First-principles data

Task: estimate the r²SCAN+rVV10 result for Pb2HgO2Cl2 [No. 12].
Answer: E_form -1.2 eV per atom

Task: estimate the r2SCAN meta-GGA result for TlBa2TaO6 [No. 148].
Answer: E_form -2.7 eV per atom